When the gas-phase reaction TiCl3 → TiCl2 + Cl is calculated with a collision-limit estimate on CCSD(T)//PBE0-D3(BJ) (remark: not checked against measurements), the log10 of an upper bound on the high-pressure rate constant in s⁻¹ (200 °C) is -31.4, the log10 of an upper bound on the high-pressure rate constant in s⁻¹ (300 °C) is -23.0 and the log10 of an upper bound on the high-pressure rate constant in s⁻¹ (400 °C) is -17.1.

We ran transition-state theory on ωB97M-V//r²SCAN+rVV10 on the reaction O-H* + Ru(tmm)(CO)3 → O-Ru(CO)3(tmm·H)* (Ru(tmm)(CO)3 = tricarbonyl(trimethylenemethane)ruthenium) at a full inhibitor layer of acetylacetone (enol) (bound by Hacac + OH* → C5H7O2* + H2O; 3.0 per nm²), less one molecule per cell, on hydroxylated m-ZrO2(-111) with 4.5 bridging OH/nm² (A = 1.33 nm², P = 10 Pa) (remark: not checked against measurements; the reference layer relaxed to a lower form; with estimated vibrations) and found that its Arrhenius activation energy of the reaction from the adsorbed state (250 °C) is 1.71 eV, its log10 of the rate constant of the reaction from the adsorbed state in s⁻¹ (250 °C) is -3.2, its log10 of the reverse rate constant in s⁻¹ (250 °C) is 3.5 and its log10 of the forward rate per site in s⁻¹, ignoring the reverse reaction (250 °C) is -11.2.

When the elementary step MoO(CH3)Cl2* + * → MoO(CH3)Cl* + Cl* on Mo(110) is calculated with rev-vdW-DF2 (remark: this method puts whole depositions too far uphill; a bond is so stretched that an adsorbate may be little more than its pieces), the reaction energy (each species adsorbed separately) is -0.41 eV.

We ran HSE06 hybrid DFT on the O_{N}-V_{N} complex in sinoite (disilicon dinitride oxide) (charge state -1, total spin 1/2, approximate point group C1) and found that its net spin on all the N atoms is 0.20 electrons, its net spin on all the O atoms is 0.11 electrons and its net spin on all the Si atoms is 0.69 electrons.

When the Σ11 (332)[1-10] symmetric tilt grain boundary in diamond-cubic Si is calculated with HSE06 hybrid DFT (remark: not checked against measurements; may depend on the cell's size), the work of separation is 2.94 J/m².

We ran r²SCAN+rVV10 on HfCp2Cl2 adsorbed on dried amorphous SiO2, with strained, exposed Si and 1.4 free OH per nm² (coverage 0.69 per nm², intact) (remark: this method missed its lab check; one small patch, and a learned potential made the glass; the surface is metastable, as it has a lower form) and found that its adsorption energy (negative if bound) is -1.15 eV.

When the gas-phase dissociative ionization e⁻ + TiCl(OMe) → TiCl + OCH3⁺ (rearranged) + 2 e⁻ is calculated with PBE0-D3(BJ)//ωB97X-D3(BJ) (remark: not checked against measurements), the thermochemical threshold energy at 0 K is 11.99 eV.

We ran r²SCAN+rVV10 on an α-In2Se3-type In2S3 monolayer (at -1% biaxial strain, in a form with sixfold metals and the middle anion moved towards a lower metal, on the polar form's lattice) (remark: not checked against measurements) and found that its energy relative to the polar form is -54.79 meV per 5-atom cell.